| compound | system | functional | remark | result |
|---|---|---|---|---|
| Pca2₁ Hf$_{0.5}$Zr$_{0.5}$O$_2$:N (3.12% anion-site substitution, 1.56% of O sites vacant for charge compensation) | (111) film, equibiaxial strain 0%, one SQS realization (Hf$_{16}$Zr$_{16}$O$_{61}$N$_2$), lowest unconstrained path found for polarization switching in 32 f.u. | r2SCAN+rVV10 | - | volume per cation site (TS) 33.70 Å3; calculated E$_g$ (at the transition state) 3.91 eV |
| Si(100)-p(2×2) (clean, buckled dimers) | C atom (bonded to 3 H and C; one of 4 alike) of intact adsorbed Hf(NEtMe)4, adsorbed at an areal density of 0.42/nm² | r2SCAN ΔSCF on r2SCAN+rVV10 geometries | not checked against measurements | BE(C 1s) − BE(C 1s of C bonded to 3 H and one C in Hf(NEtMe)4 gas) 0.20 eV; ΔE$_i$ of the C 1s level w.r.t. C bonded to 3 H and C in gaseous Hf(NEtMe)4 1.22 eV; C 1s CLS final-state contribution (ref. C bonded to 3 H and C, gaseous Hf(NEtMe)4) -1.02 eV |